First-principles data

With r²SCAN, we obtain for C substituting for As at the As core of a 90° Shockley partial in gallium arsenide in F-43m, #216 (Burgers vector 1/6⟨112⟩, line along ⟨110⟩, glide plane (111), core structure: glide set, with the double-period reconstruction, one defect per 16.0 Å of line) a dNN(C), bulk, q = -1 of 2.04 angstrom and a net charge on the carbon atom from Löwdin population analysis, for the bulk defect with total charge -1 of -0.75 e.
Calculations on C on Si's site at the Lomer edge dislocation in Si in Fd-3m (Burgers vector 1/2⟨110⟩, line along ⟨110⟩, glide plane (001), core structure: 5/7 ring, one defect per 15.4 Å of line) with r²SCAN (remark: the crystal between the cell's cores is strongly sheared) yield a dNN(C), bulk, q = 0 of 2.01 angstrom, a net charge on the carbon atom from Löwdin population analysis, for the bulk defect with total charge 0 of -0.77 e and a ΔV_rel (bulk, q = 0) of -25.1 Å^3.